Simulation summary

Rh2Sb (rhodium antimonide) (Fm-3m, no. 225) by GGA-PBEsol => phonon-limited resistivity at 300 K along the best direction 5.24 μΩ cm, ratio of the highest to the lowest resistivity by direction 1.00, phonon-limited resistivity at 77 K by Ziman's formula 0.93 μΩ cm, rise of the phonon-limited resistivity with temperature at 300 K 0.35 % per K, Drude lifetime of the electrons at 300 K 28.3 fs, plasma energy in PBEsol 5.75 eV
LaPtGe (lanthanum platinum germanide) (I41md, no. 109) by GGA-PBEsol => phonon-limited resistivity at 300 K along the best direction 132.07 μΩ cm, ratio of the highest to the lowest resistivity by direction 1.05, phonon-limited resistivity at 77 K by Ziman's formula 29.46 μΩ cm, rise of the phonon-limited resistivity with temperature at 300 K 0.342 % per K, Drude lifetime of the electrons at 300 K 4.2 fs, plasma energy in PBEsol 2.94 eV